formula; space group; theory; reflectance at 450 nm [%]; reflectance at 550 nm [%]; reflectance at 633 nm [%]; reflectance at 650 nm [%]
trigonal SnY3S2; P-3m1; r2SCAN meta-GGA; 33; 40; 46; 49